Calculated properties

Within r2SCAN meta-GGA, cubic La2O3 (Ia-3) is found to have an a-axis lattice constant of 11.37 Å. In the lab, La2O3 (Ia-3) shows a = 11.329 Å (cubic, powder, 298 K, minority phase in V-Fe-Ti-Cr-La alloy, 3 at% La, XRD Rietveld refinement).
Ta_Mo (site 1 of 2) in rhombohedral Mg3MoO6 (R-3, #148) (substitution level 1/4) was studied in r2SCAN meta-GGA, where its a-axis lattice constant equals 8.619 Å, its c lattice constant equals 10.22 Å, its mean distance between the dopant and its 6 nearest neighbours equals 1.976 Å and its atomic volume change ΔΩ/Ω0 equals 1.328 %.
tetragonal Cs5AgO2Te (P4/mmm, #123) was studied in r2SCAN meta-GGA, where its a-axis lattice constant equals 5.970 Å and its c lattice constant equals 9.906 Å.
Within r2SCAN meta-GGA, Cu_Ag in tetragonal Y2RuAgC (P4/mmm, #123) (substitution level 1/6) is found to have an a-axis lattice constant of 4.978 Å, a c lattice constant of 3.868 Å, a mean distance between the dopant and its 22 nearest neighbours of 3.586 Å and an atomic volume change ΔΩ/Ω0 of -0.532 %.
Within DFT (PBEsol), Y_In (site 2 of 2) in cubic In2O3 (substitution level 1/16) is found to have an a-axis lattice constant of 10.19 Å, a mean distance between the dopant and its 6 nearest neighbours of 2.248 Å and an atomic volume change ΔΩ/Ω0 of 0.778 %.
orthorhombic RhGeO4 (Cmmm, #65) was studied in r2SCAN meta-GGA, where its a-axis lattice constant equals 6.318 Å, its b lattice parameter equals 6.330 Å, its c lattice constant equals 2.986 Å, its mass density equals 6.662 g/cm3, its ⟨dNN⟩ equals 1.906 Å and its shortest interatomic distance d_min equals 1.886 Å.
LaYAl2O6 (Imm2) was studied in r2SCAN meta-GGA, where its a-axis lattice constant equals 5.297 Å, its b lattice parameter equals 7.481 Å and its c lattice constant equals 5.318 Å.
Within r2SCAN meta-GGA, S_Se (site 1 of 3) in monoclinic Ta5Se8 (C2/m, #12) (substitution level 1/16) is found to have an a-axis lattice constant of 12.20 Å, a b lattice parameter of 7.286 Å, a c lattice constant of 8.525 Å, a mean distance between the dopant and its 4 nearest neighbours of 2.660 Å and an atomic volume change ΔΩ/Ω0 of -0.884 %.